DFT results

| compound | space group | method | remark | energy of formation [eV per atom] |
|---|---|---|---|---|
| AgNi2Nb | P4/mmm, no. 123 | PBEsol | - | 0.00 |
| PbCaAgNaCl6 | R3, no. 146 | LDA | - | -1.77 |
| SnPdPt2 | P4/mmm, no. 123 | SOGGA | - | -0.50 |
| double perovskite CoFeLa2O6 | R-3, no. 148 | r2SCAN+rVV10 | - | -2.76 |
| PbCaSr2Te4 | P2/m, no. 10 | LDA | doubtful: it includes the strain energy of another functional's geometry | -1.36 |
| La4As3Sb | Cmmm | HSE06 | doubtful: it includes the strain energy of another functional's geometry | -1.73 |
| Ge2Nb2O7 | C2/m, no. 12 | r2SCAN | - | -2.19 |
| RhCr | P4/mmm, no. 123 | LDA | - | -0.04 |